| formula | space group | case | method | result |
|---|---|---|---|---|
| RhRuNbSc | F$\bar{4}$3m, no. 216 | 99Ru Mössbauer spectroscopy | r²SCAN | chemical isomer shift of Ru relative to ruthenium metal 0.03 mm/s; eQV_zz(Ru) 0.00 mm/s |
| Pt9Ag3B5 | P-62m | - | r²SCAN | electronic DOS at the Fermi energy 0.22 per eV per atom |
| Al | P$\bar{6}$2m, no. 189 | - | r²SCAN | maximum ρλ over the transport axes 6.79 ×10⁻¹⁶ Ω m² |
| Pt$_4$La$_3$As$_2$ | C2/m, no. 12 | - | r²SCAN | La 5d partial density of states at the Fermi level per eV per La atom 0.31; La 4f partial density of states at the Fermi level per eV per La atom 0.062; Pt 5d partial density of states at the Fermi level per eV per Pt atom 0.23; As 4s partial density of states at the Fermi level per eV per As atom 0.027; As 4p partial density of states at the Fermi level per eV per As atom 0.25 |
| NiFe$_2$MnN | P4/mmm, no. 123 | - | r²SCAN | Mn 3d partial density of states at the Fermi level per eV per Mn atom 0.32; Fe 3d partial density of states at the Fermi level per eV per Fe atom 0.88; Ni 3d partial density of states at the Fermi level per eV per Ni atom 0.55; N 2p partial density of states at the Fermi level per eV per N atom 0.12 |
| SnGaSr$_2$ | Amm2, no. 38 | - | r²SCAN | formation energy from the elements -0.68 eV atom⁻¹ |
| BeHgRbF$_6$ | C2, no. 5 | - | r²SCAN | total magnetic moment per atom 0.00 μB/atom |
| SnGa$_3$Ca$_4$ | Pmm2, no. 25 | - | r²SCAN | average volume per atom 27.4 Å³/atom |